gaseous NHEt, name: ethylaminyl radical / B2GP-PLYP-D3(BJ)//ωB97X-D3(BJ) (remark: not checked against measurements) / ionization energy without geometry relaxation 10.28 eV / adiabatic IP (cation undergoes rearrangement) 5.31 eV / EA_vert 0.36 eV / anion vertical electron detachment energy (VEDE) 0.56 eV
monoclinic ZrO2(-111), hydroxylated (4.5 bridging OH per nm²), reaction BuSH → SBu* + H* (by S-H scission; BuSH = butanethiol), 1.33 nm² cell, gas at 10 Pa / transition-state theory on rev-vdW-DF2//r2SCAN+rVV10 (remark: this method missed its lab check on sticking probabilities; includes a rearrangement of the surface) / log10(k/s⁻¹) from the adsorbed state at 250 °C 11.6
gaseous In(OMe)3 / PBE0-D3(BJ) / In-O internuclear separation (center-ligand) 1.973 Å / intrinsic atomic orbital (IAO) charge of the central In atom 1.39 e / Q_Bader of the central In 1.83 e
antiparallel-stacked bilayer HfSe2 (AbC CbA), under a vertical pressure of 4 GPa, sites lettered from the bottom, anions in capitals / r2SCAN+rVV10 (remark: not checked against measurements) / enthalpy relative to the AbC AcB stacking configuration 214.42 meV per unit cell / spacing of the atomic planes bounding the van der Waals gap 3.289 Å
the gas-phase dissociative ionization e⁻ + Sn(iPr)(NMe2)3 → Sn(iPr)(NMe2)2 + NMe2⁺ + 2 e⁻ / B2GP-PLYP-D3(BJ)//ωB97X-D3(BJ) (remark: not checked against measurements; a ground state's spin is unsure; the ion is taken intact, though it has a lower isomer) / thermodynamic threshold (T = 0 K) 11.34 eV
the aqueous equilibrium [Au(H2O)2]⁺ + C3H3N2⁻ ⇌ [Au(C3H4N2)(OH)] + H2O, ligand, in any protonation state: pyrazole / ωB97M-V/C-PCM//B3LYP-D4 with no outer waters (remark: the same calculation in ωB97M-V/SMD missed its lab check) / log10 K_assoc at T = 25 °C 29.3
α-quartz SiO2(0001) with 9.7 geminal silanols per nm², etch step (*O)2SiF2 + CH2F2(g) → (*O)SiF3 + *OCH2F (CH2F2 breaking the Si-O back bond), 1.44 nm² cell / r2SCAN+rVV10 / vacuum-referenced highest occupied eigenvalue of the slab prior to the step -8.17 eV / E_LUMO (slab, before reaction, vs. vacuum) -1.95 eV / dipole change Δμ per cell along the outward surface normal (TS minus starting surface) 0.15 e Å
initially bare AlN(10-10), after replacing 4.3 N per nm² by 3 Cl each, 0.93 nm² cell / r2SCAN+rVV10 (remark: a rebuilt layer, which a real surface needn't reach; from a provisional projection) / arithmetic mean of the Cl-Al ICOHP over added Cl atoms bonded to 2 Al -5.05 eV / mean Cl-Al bond order (ICOBI) for added Cl bonded to 2 Al 0.55
extra Ca atom in fluorosilicate glass (SiOF) with 7% F, charge +1, mean over cells' lowest sites / DFT (r2SCAN) (remark: this method missed its lab check; the glass is a bond-switching model; charge or spin leaves the guest in some cells) / shortest interatomic distance from Ca 2.34 Å
clean Si(001)-2×1, with one P atom just under the site, reaction SiH2Cl2(g) → SiHCl2* + H* (dissociative adsorption) at the two atoms of one dimer (bare Si and bare Si), 2.36 nm² cell / transition-state theory on r2SCAN+rVV10 (remark: this method missed its lab check on barriers) / common logarithm of the barrier-crossing frequency per free site, in s⁻¹, from the gas at 1 Torr and 400 °C 2.1 / common logarithm of the barrier-crossing frequency per free site, in s⁻¹, from the gas at 1 Torr and 600 °C 1.9 / common logarithm of the barrier-crossing frequency per free site, in s⁻¹, from the gas at 1 Torr and 800 °C 1.9 / common logarithm of the barrier-crossing frequency per free site, in s⁻¹, from the gas at 1 Torr and 1000 °C 1.9 / log10 k (s⁻¹) for barrier crossing from the adsorbed state, 400 °C 10.4 / log10 k (s⁻¹) for barrier crossing from the adsorbed state, 600 °C 10.8
Pt⁻ + O2CH channel in DEA to Pt(O2CH) in the gas phase / r2SCAN-D4//ωB97X-D3(BJ) (remark: not checked against measurements) / thermodynamic threshold (T = 0 K) 0.93 eV
conversion of adsorbed CHCHCHCO and adsorbed oxygen into adsorbed CCHCHCO and adsorbed OH on Ru(0001) / harmonic transition-state theory on RPBE//rev-vdW-DF2 / log10 of the forward rate constant in s⁻¹ at 200 °C, per site at unit coverages -1.3 / log10 of the forward rate constant in s⁻¹ at 300 °C, per site at unit coverages 1.3 / log10 of the forward rate constant in s⁻¹ at 400 °C, per site at unit coverages 3.1 / log10 of the reverse rate constant in s⁻¹ at 300 °C, per site at unit coverages 3.7
C (Fd-3m), Ag migration by the interstitial mechanism, path: the lowest for long-range travel, charge 0 / DFT-PBEsol (remark: a change of spin could lower the barrier; a rival form or path lies close; the same calculation in r2SCAN missed its lab check) / ΔP_min, lowest principal value of the transition-state elastic dipole tensor less the orientational average of the ground-state one (P > 0 for expansion) -25.6 eV / second-largest eigenvalue of the migration dipole tensor P_sad − ⟨P_gs⟩, ground state averaged over its orientations, positive sign for dilation 14.0 eV / maximum eigenvalue of the elastic dipole difference P_saddle − ⟨P_gs⟩, with ⟨ ⟩ the average over orientations (positive = expansive) 15.2 eV
α-AlF3(01-12) at its fivefold site, reaction Al* + 3 F* + 3 H2(g) → Al vacancy + AlH3(g) + 3 HF(g) at a top Al atom (originally bonded to 5 F), 1.92 nm² cell / rev-vdW-DF2//r2SCAN+rVV10 (remark: r2SCAN+rVV10 missed its lab check on which materials etch) / net reaction energy per atom removed 9.87 eV
cubic molybdenum (Im-3m), in shear on (112) along [-1-11], other stresses relaxed / DFT-PBEsol / true shear stress τ at γ = 1.4% 1.98 GPa / true shear stress τ at γ = 3.5% 4.86 GPa / true shear stress τ at γ = 7% 9.18 GPa / true shear stress τ at γ = 10.5% 13.0 GPa / true shear stress τ at γ = 14% 15.4 GPa / true shear stress τ at γ = 17.5% 16.3 GPa
S-for-W substitution in a freestanding 2H-phase WS2 monolayer / r2SCAN+rVV10 (remark: such values missed their lab check) / (0/+) CTL above the VBM 0.05 eV / (0/+) CTL below the CBM 1.92 eV / defect level ε(+1/0) with respect to the vacuum level -5.90 eV / (-/0) CTL above the VBM 1.47 eV / (-/0) CTL below the CBM 0.50 eV / defect level ε(0/-1) with respect to the vacuum level -4.48 eV